At the GGA-PBEsol level, Pb4MgS5 (#79) (remark: doubtful) shows a total (electronic + ionic) dielectric constant of 62.8.